{"formula": "MgVCo2 (110)", "sg": "#123", "case": "d_slab = 4.0 Å", "xc": "r2SCAN+rVV10", "remark": "doubtful", "net spin moment [μ_B/atom]": 0.26}